Simulation summary

Task: estimate the r²SCAN result for GeSiTaV2Zr (space group Pm, #6) (2 + 2 superlattice).
Answer: mean separation ⟨d⟩ between tantalum and its 5 closest neighbors 2.664 Å and mean separation ⟨d⟩ between zirconium and its 5 closest neighbors 2.727 Å